Calculated properties

α-cristobalite SiO2(101) with 4.9 single silanols per nm², C atom (in C4H12N2Si; bonded to 2 H and N) of the adsorbed product of the step O-SiH(NMe2)2* + H → O-SiH(NMe2)(NMeCH2)* + H2 (earlier: SiH(NMe2)3 binds at O-H and loses NMe2 as HNMe2), coverage 0.61 per nm² by HSE06 ΔSCF on r2SCAN+rVV10 geometries (remark: not checked against measurements; the product may have lower forms; about the mean of a spin-split line) => EB(C 1s) − EB(C 1s, C bonded to 3 H and N in gas-phase SiH(NMe2)3) -0.58 eV
bare (110)-oriented tungsten surface, C atom (in C8H13Pt; bonded to H and 2 C) of reacted Pt(MeCp)Me3 (split into C8H13Pt (on W) and CH3 (on W)), coverage 0.88 per nm² by PBEsol ΔSCF on r2SCAN+rVV10 geometries (remark: not checked against measurements; other products may be lower) => core-level C 1s binding-energy shift (relative to C bonded to H, 2 C and Pt in gaseous Pt(MeCp)Me3, 1.41, 1.43 and 2.33 Å from its heavy neighbours, after adding the adsorbate-free surface's work function) -1.67 eV